Simulation summary

corundum (Al₂O₃), Moᵢ defect, charge +1, spin 1/2, about Ci symmetry, nucleus: O with 4 Al at 1.88 to 2.14 Å and 1 Mo at 2.12 Å, 2.12 Å from the atom with the most spin, mean of 2 alike
functional: HSE06 hybrid DFT
oxygen-17 hyperfine interaction tensor eigenvalue closest to zero: 5.06 MHz
oxygen-17 hyperfine interaction tensor eigenvalue with the middle absolute value: 6.01 MHz
principal component of A(¹⁷O) with the largest absolute value: -6.19 MHz
core-polarization contribution to the ¹⁷O isotropic hyperfine coupling constant: 1.76 MHz

CoSi₂ (Fm3̄m, no. 225), (111) cleavage with Re replacing Co atoms at the fracture plane, fluorite (C1) structure, 2.05 Re atoms/nm², i.e. 1 per 4 primitive cells of the cleavage plane, no net charge in the cell, fracture between atomic planes separated by 1.53 Å, both surfaces terminated by Si
functional: PBEsol on rescaled r2SCAN geometries
remark: not checked against measurements
change in relaxed ideal work of fracture per Re atom (energy at the new surface minus that in the bulk, negative if embrittling): -0.57 eV
relative change in relaxed work of separation with respect to the pure crystal: -5.5 %
Griffith work of fracture after relaxation (both fracture surfaces together): 3.23 J/m²

Ga₂O₃ in the amorphous phase, Ga atom (bonded to 5 O; 4.00 Å from the defect) at an O vacancy holding one H (charge -1; as H on metal; the missing O was bonded to 3 Ga; nearest metals Ga at 1.4 Å, Ga at 1.7 Å, Ga at 2.1 Å, Ga at 3.1 Å and Ga at 3.5 Å)
functional: r2SCAN meta-GGA
remark: such values missed their lab check; a learned potential made the glass; metals trap two of the electrons
C_Q(⁷¹Ga): 16.6 MHz
quadrupolar asymmetry parameter η_Q: 0.56

hfac* + NH₃* → Hhfac* + NH₂* on Ir(100), Hhfac: hexafluoroacetylacetone (enol), hfac: hexafluoroacetylacetonate
functional: rev-vdW-DF2
remark: not checked against measurements
reaction energy for separately adsorbed reactants and products: -0.21 eV